Compound	Space group	Method	Result
C6H4KN3O3S	P212121	r²SCAN+rVV10 shifted to the HSE06 gap	na(589 nm) 1.95; refractive index along the b axis at 589 nm 1.66; refractive index along the c axis at 589 nm 1.94
tetragonal Fe4Rh5Ir4	I4/m, no. 87	DFT-r2SCAN	cell volume per atom 13.5 Å³ per atom
monoclinic Sr2SnO(PO4)2	C2/c, no. 15	DFT-r2SCAN	density of states effective mass for electrons 0.68 m₀; effective density of states for electrons at room temperature 1.4e+19 cm⁻³; energy separation between the two lowest conduction bands 2.27 eV; hole eff. mass 6.7 m₀; valence-band density-of-states effective mass 7.5 m₀; Nv at room temperature 5.2e+20 cm⁻³
orthorhombic Sc2ZrGa3	Cmmm, no. 65	DFT-r2SCAN	unsigned quadrupole coupling constant (QCC) of Zr 9.75 MHz; maximum zirconium nuclear quadrupole resonance (NQR) frequency 2.72 MHz
monoclinic MnF3·3H2O	P2_1/c, no. 14	DFT-HSE06	computed minimum vertical gap between the valence and conduction bands 3.42 eV
tetragonal Nb5Mo4Al	P4/mmm, no. 123	DFT-r2SCAN	mean net atomic charge of Nb from Bader analysis 0.50 e; mean net atomic charge of Mo from Bader analysis -0.61 e; mean net atomic charge of Al from Bader analysis -0.06 e
rhombohedral Bi2SnTe4	R-3m, no. 166	r²SCAN+rVV10 shifted to the HSE06 gap	n(0) 5.44; ion-clamped dielectric constant 29.6; refractive index at 589 nm 5.07; long-wavelength refractive-index anisotropy 0.259; 589 nm birefringence 0.381; photon energy at which the direct absorption coefficient reaches 1 μm⁻¹ 1.01 eV
monoclinic Hf2TiRh4As4	Pm, no. 6	DFT-r2SCAN	mean net atomic charge of Hf from Bader analysis 1.76 e; mean net atomic charge of Ti from Bader analysis 1.44 e; mean net atomic charge of Rh from Bader analysis -0.66 e; mean net atomic charge of As from Bader analysis -0.58 e
CsPbCoCl5	C2/c	r²SCAN+U+rVV10	cobalt electric field gradient (Vzz) -1.76 ×10²¹ V/m²; (Vxx − Vyy)/Vzz at the Co site 0.61; unsigned quadrupole coupling constant (QCC) of Co 17.9 MHz; maximum cobalt nuclear quadrupole resonance (NQR) frequency 3.69 MHz
Na2NiO2	Cmc21	r²SCAN+U	n(Ni 3d) per atom summed over filled states 8.4; normalized first moment of the occupied Ni 3d projected density of states about the VBM -1.90 eV; n(O 2p) per atom summed over filled states 5.2; normalized first moment of the occupied O 2p projected density of states about the VBM -3.15 eV
tetragonal Y5Pt2Bi	I4/mcm, no. 140	DFT-r2SCAN	modulus of elasticity in shear 23.7 GPa; Young's modulus 63.8 GPa; Poisson's ratio σ 0.34; theoretical density 8.25 g/cm³; bulk modulus 67.9 GPa; universal anisotropic index 1.4
tetragonal CoRu4Al5	P4/mmm, no. 123	DFT-r2SCAN	mean Bader atomic volume of cobalt 17.5 Å³; mean Bader atomic volume of ruthenium 21.6 Å³; mean Bader atomic volume of aluminum 5.1 Å³